When missing O atom with N added, near the boundary of amorphous HfO₂ on amorphous SiO₂ (model 2) (1.0 angstroms inside the HfO₂ (amorphous) from interface 1) is calculated with HSE06 hybrid DFT (remark: one site in one model; a metastable level; includes a wider rearrangement of the stack; an unsure charge correction; this method missed its lab check), the +4/+3 CTL referenced to the VBM of amorphous HfO₂ is 2.08 eV.

We ran HSE06 hybrid DFT on oxygen vacancy near the a-HfO₂/a-Al₂O₃ interface (5.5 angstroms inside the HfO₂ (amorphous) from interface 1) (remark: one site in one model; a metastable level; this method missed its lab check) and found that its +1/0 CTL referenced to the VBM of amorphous HfO₂ is 4.15 eV.